DFT results

Q: What does HSE06 hybrid DFT give for AgTe3I [Pmna, orthorhombic]?
A: The calculated min. direct gap is 1.58 eV.

Q: What does DFT (PBE) give for the lithium cobalt palladium fluoride LiCoPdF6 [R3, rhombohedral]?
A: The mean atomic volume is 12.6 Å³/atom.

Task: estimate the HSE06 hybrid DFT result for K2FeVS4 [P4222].
Answer: maximum atomic magnetic moment μ_max 3.47 Bohr magnetons, μ_0M_s 0.00 T and magnetic energy difference ΔE = E_other − E_FM (lowest-energy other order) -2 meV per magnetic atom

Task: estimate the r2SCAN meta-GGA result for TiCo3Si2 [P6/mmm].
Answer: E_form -0.42 eV/atom

Q: What does DFT (PBE) give for Tb3Ni13B2 [P6/mmm]?
A: The E_form is -0.43 eV/atom.

Task: estimate the r²SCAN+U+rVV10 result for the thallium molybdenum chloride TlMoCl6 [P-31m, trigonal].
Answer: density ρ 3.88 g/cm3

Task: estimate the DFT (PBE) result for K2TeBr6 [P21/c].
Answer: E_form -1.04 eV/atom

Task: estimate the r2SCAN meta-GGA result for Sc2Mg3Ni2 intermetallic [Cmmm, orthorhombic].
Answer: shear modulus G 28 GPa and elastic modulus 73 GPa